When In(OH)3 in R-3 (on the r2SCAN structure) is calculated with QSGW with the vertex, the calculated band gap is 6.62 eV. Experiment gives In(OH)3 (Im-3) a band gap of 5.15 eV. We ran B3LYP on calcite-type CdCO3 and found that its calculated band gap is 4.76 eV.